First-principles data

PBEsol+DMFT run on hexagonal Cr2N finished: maximum dynamically screened moment of a d shell in the paramagnetic state = 0.479 Bohr magnetons, maximum short-time (τ = 0) d-shell moment = 2.061 Bohr magnetons, m*/m_band = 1.543
PBEsol+DMFT run on tetragonal Ti2FeNi9 (space group P4/mmm) finished: maximum dynamically screened moment of a d shell in the paramagnetic state = 2.661 Bohr magnetons, maximum short-time (τ = 0) d-shell moment = 2.836 Bohr magnetons
PBEsol+DMFT run on hexagonal Nb6ZnBi2 (space group P-62m) finished: maximum dynamically screened moment of a d shell in the paramagnetic state = 0.108 Bohr magnetons, maximum short-time (τ = 0) d-shell moment = 1.772 Bohr magnetons, m*/m_band = 1.125
PBEsol+DMFT run on Ca2RuO4 (space group Cmce), at 8 GPa finished: maximum dynamically screened moment of a d shell in the paramagnetic state = 1.101 Bohr magnetons, maximum short-time (τ = 0) d-shell moment = 1.804 Bohr magnetons, m*/m_band = 2.701
PBEsol+DMFT run on cubic CaCrF6 (space group Fm-3m), on the lattice of CaTiF6 finished: maximum dynamically screened moment of a d shell in the paramagnetic state = 1.958 Bohr magnetons, maximum short-time (τ = 0) d-shell moment = 2.196 Bohr magnetons
PBEsol+DMFT run on LaSiNbO6 (space group P-31c) finished: maximum dynamically screened moment of a d shell in the paramagnetic state = 0.000 Bohr magnetons, maximum short-time (τ = 0) d-shell moment = 1.343 Bohr magnetons
PBEsol+DMFT run on tetragonal WCoNi2Ge2 (space group P4mm), on the lattice of WPdNi2Ge2 finished: maximum dynamically screened moment of a d shell in the paramagnetic state = 0.895 Bohr magnetons, maximum short-time (τ = 0) d-shell moment = 1.603 Bohr magnetons, m*/m_band = 1.817
PBEsol+DMFT run on orthorhombic CrFCl2 (space group Immm) finished: maximum dynamically screened moment of a d shell in the paramagnetic state = 3.007 Bohr magnetons, maximum short-time (τ = 0) d-shell moment = 3.144 Bohr magnetons
PBEsol+DMFT run on tetragonal TiCrAl6 (space group P4/mmm) finished: maximum dynamically screened moment of a d shell in the paramagnetic state = 1.596 Bohr magnetons, maximum short-time (τ = 0) d-shell moment = 2.452 Bohr magnetons, m*/m_band = 3.520
PBEsol+DMFT run on MnAl2Ge (space group Cmcm) finished: maximum dynamically screened moment of a d shell in the paramagnetic state = 0.660 Bohr magnetons, maximum short-time (τ = 0) d-shell moment = 1.968 Bohr magnetons, m*/m_band = 1.925
PBEsol+DMFT run on B19 TiPt (space group Pmma), +1% biaxial strain in the (100) plane finished: maximum dynamically screened moment of a d shell in the paramagnetic state = 0.234 Bohr magnetons, maximum short-time (τ = 0) d-shell moment = 1.616 Bohr magnetons, m*/m_band = 1.215
PBEsol+DMFT run on LaY2Co4Pb2 (space group C2/m), on the lattice of LaY2Co4Ga2 finished: maximum dynamically screened moment of a d shell in the paramagnetic state = 0.358 Bohr magnetons, maximum short-time (τ = 0) d-shell moment = 1.459 Bohr magnetons, m*/m_band = 1.489